{"formula": "O3-NaCrO2", "sg": "R-3m", "xc": "r2SCAN+U+rVV10", "largest local moment [μ_B]": 2.44, "magnetization [T]": 0.00, "E(lowest non-FM order) − E(FM) [meV per magnetic atom]": -22}